Computed values

Within PBEsol+DMFT, a (001)-oriented surface of vanadium monoxide (P4/nmm, #129) (8.9 Å thin film) is found to have a maximum dynamically screened moment of a d shell in the paramagnetic state of 1.167 Bohr magnetons, a largest instantaneous d-electron local moment of 2.109 Bohr magnetons and a quasiparticle mass enhancement of 2.255.